excess Ba atom in non-crystalline Si₃N₄, charge state 0, ground-state site in each structural model, averaged over models by DFT (r2SCAN) (remark: a learned potential made the glass; the guest binds to a flaw of the glass in some cells) -> QTAIM charge of Ba 1.50 e, net spin magnetization 0 μ_B